B6 Ce1 Cr2 (Immm, no. 71) was studied in r2SCAN, where its reflectance at 450 nm equals 45 %, its reflectance at 550 nm equals 52 %, its reflectance at 633 nm equals 52 % and its reflectance at 650 nm equals 53 %. Au2 Bi1 Ga1 (C2/m, no. 12) was studied in r2SCAN, where its reflectance at 450 nm equals 76 %, its reflectance at 550 nm equals 78 %, its reflectance at 633 nm equals 78 % and its reflectance at 650 nm equals 79 %. Within r2SCAN, Ag2 Al1 Sr1 (Pnma, no. 62) is found to have a reflectance at 450 nm of 65 %, a reflectance at 550 nm of 65 %, a reflectance at 633 nm of 62 % and a reflectance at 650 nm of 62 %. Ag4 Pd1 Sc5 (P4/mmm, no. 123) was studied in r2SCAN, where its reflectance at 450 nm equals 33 %, its reflectance at 550 nm equals 33 %, its reflectance at 633 nm equals 46 % and its reflectance at 650 nm equals 49 %. Within r2SCAN, Ge1 Ni6 Zr2 (P-3m1, no. 164) is found to have a reflectance at 450 nm of 54 %, a reflectance at 550 nm of 61 %, a reflectance at 633 nm of 61 % and a reflectance at 650 nm of 61 %. Within r2SCAN, Al3 La1 Pd1 (I4mm, no. 107) is found to have a reflectance at 450 nm of 53 %, a reflectance at 550 nm of 54 %, a reflectance at 633 nm of 60 % and a reflectance at 650 nm of 60 %. Within r2SCAN, Co2 In2 La7 (Cmmm, no. 65) is found to have a reflectance at 450 nm of 52 %, a reflectance at 550 nm of 53 %, a reflectance at 633 nm of 54 % and a reflectance at 650 nm of 55 %. Within r2SCAN, TiFeRh2 (P4/mmm) is found to have a reflectance at 450 nm of 62 %, a reflectance at 550 nm of 57 %, a reflectance at 633 nm of 58 % and a reflectance at 650 nm of 58 %. Within r2SCAN, In1 Pd1 Sc1 Zn1 (F-43m, no. 216) is found to have a reflectance at 450 nm of 36 %, a reflectance at 550 nm of 48 %, a reflectance at 633 nm of 59 % and a reflectance at 650 nm of 61 %. Within r2SCAN, Zr6AgAu (I4/mmm) is found to have a reflectance at 450 nm of 55 %, a reflectance at 550 nm of 64 %, a reflectance at 633 nm of 65 % and a reflectance at 650 nm of 65 %. Within r2SCAN, C1 In1 Nb1 Ta1 (P-3m1, no. 164) is found to have a reflectance at 450 nm of 49 %, a reflectance at 550 nm of 47 %, a reflectance at 633 nm of 45 % and a reflectance at 650 nm of 45 %. Y3Mg3PtAl2 (P-62m) was studied in r2SCAN, where its reflectance at 450 nm equals 48 %, its reflectance at 550 nm equals 65 %, its reflectance at 633 nm equals 62 % and its reflectance at 650 nm equals 62 %. YRh4In3 (R-3m) was studied in r2SCAN, where its reflectance at 450 nm equals 47 %, its reflectance at 550 nm equals 46 %, its reflectance at 633 nm equals 50 % and its reflectance at 650 nm equals 50 %. Within r2SCAN, Mg2Pt2In (P4/mbm) is found to have a reflectance at 450 nm of 62 %, a reflectance at 550 nm of 69 %, a reflectance at 633 nm of 75 % and a reflectance at 650 nm of 76 %. Within r2SCAN, Cu2Zn4Al (Cmmm) is found to have a reflectance at 450 nm of 73 %, a reflectance at 550 nm of 73 %, a reflectance at 633 nm of 73 % and a reflectance at 650 nm of 73 %. Hf1 Ni4 Si4 Zr2 (Immm, no. 71) was studied in r2SCAN, where its reflectance at 450 nm equals 47 %, its reflectance at 550 nm equals 48 %, its reflectance at 633 nm equals 51 % and its reflectance at 650 nm equals 52 %. Within r2SCAN, Ni3 Ru1 Sc4 (P4/mmm, no. 123) is found to have a reflectance at 450 nm of 38 %, a reflectance at 550 nm of 35 %, a reflectance at 633 nm of 44 % and a reflectance at 650 nm of 46 %. CaAuGa2Al (Imm2) was studied in r2SCAN, where its reflectance at 450 nm equals 59 %, its reflectance at 550 nm equals 61 %, its reflectance at 633 nm equals 58 % and its reflectance at 650 nm equals 57 %. Sr5Ag2N (Fmmm) was studied in r²SCAN+rVV10, where its reflectance at 450 nm equals 35 %, its reflectance at 550 nm equals 30 %, its reflectance at 633 nm equals 41 % and its reflectance at 650 nm equals 43 %. FeRh3Zn2 (P4/mmm) was studied in r2SCAN, where its reflectance at 450 nm equals 58 %, its reflectance at 550 nm equals 56 %, its reflectance at 633 nm equals 56 % and its reflectance at 650 nm equals 57 %. Within r2SCAN, Au8 In1 (I4/mmm, no. 139) is found to have a reflectance at 450 nm of 48 %, a reflectance at 550 nm of 61 %, a reflectance at 633 nm of 86 % and a reflectance at 650 nm of 88 %. Al3 Ba1 (Pmma, no. 51) was studied in r2SCAN, where its reflectance at 450 nm equals 63 %, its reflectance at 550 nm equals 63 %, its reflectance at 633 nm equals 60 % and its reflectance at 650 nm equals 60 %. Within r2SCAN, Ni2PtAl3 (P4/mmm) is found to have a reflectance at 450 nm of 48 %, a reflectance at 550 nm of 39 %, a reflectance at 633 nm of 38 % and a reflectance at 650 nm of 41 %. Within r2SCAN, C1 Ga2 O1 Sc6 (P4/mmm, no. 123) is found to have a reflectance at 450 nm of 51 %, a reflectance at 550 nm of 51 %, a reflectance at 633 nm of 51 % and a reflectance at 650 nm of 51 %.